Simulation summary

compound	theory	remark	single-path rate of adatom descent at the step via the hopping mechanism at 25 °C [s⁻¹]	single-path rate of adatom descent at the step via the hopping mechanism at 100 °C [s⁻¹]	single-path rate of adatom descent at the step via the hopping mechanism at 250 °C [s⁻¹]	single-path rate of adatom descent at the step via the hopping mechanism at 400 °C [s⁻¹]
isolated Nb adatom at the A-type step (square microfacet) of Cu(111)	transition-state theory on r2SCAN+rVV10	this method missed its lab check on barriers; the adatom is metastable, as it's lower once it enters or rearranges the surface	0.00071	0.86	2900	260000
isolated Fe adatom at the A-type step (square microfacet) of Os(0001)	transition-state theory on PBEsol with r2SCAN+rVV10's prefactor	the same calculation in r2SCAN+rVV10 missed its lab check on barriers	100	13000	3.3e+06	7.1e+07
single Ti adatom at a triangular-microfacet step edge (B step) on the (111) face of Rh	transition-state theory on PBEsol	the same calculation in r2SCAN+rVV10 missed its lab check on barriers	0.073	39	49000	2.6e+06
a single Pd adatom at a B step (with a triangular microfacet) of Zn(0001)	transition-state theory on r2SCAN+rVV10	this method missed its lab check on barriers; the adatom is metastable, as it's lower once it enters or rearranges the surface	140000	3.8e+06	1.6e+08	1.3e+09
isolated Co adatom at the A-type step (square microfacet) of Au(111)	transition-state theory on PBEsol with r2SCAN+rVV10's prefactor	the same calculation in r2SCAN+rVV10 missed its lab check on barriers	4000	240000	2.6e+07	3.5e+08
single Ag adatom at a triangular-microfacet step edge (B step) on the (111) face of Al	transition-state theory on r2SCAN+rVV10	this method missed its lab check on barriers	3.6e+08	2e+09	1.3e+10	3.9e+10
a single Ag adatom at a B step (with a triangular microfacet) of Re(0001)	transition-state theory on PBEsol with r2SCAN+rVV10's prefactor	the same calculation in r2SCAN+rVV10 missed its lab check on barriers	3.3e+06	4.1e+07	7.3e+08	3.6e+09
single Ti adatom at a triangular-microfacet step edge (B step) on the (111) face of Pt	transition-state theory on r2SCAN+rVV10 with PBEsol's prefactor	this method missed its lab check on barriers; the adatom is metastable, as it's lower once it enters or rearranges the surface; the slab's magnetism may be an artefact	0.040	25	39000	2.3e+06
Pt/V(110), single adatom at a close-packed step	transition-state theory on PBEsol	the same calculation in r2SCAN+rVV10 missed its lab check on barriers	6.3e-11	2e-06	0.26	180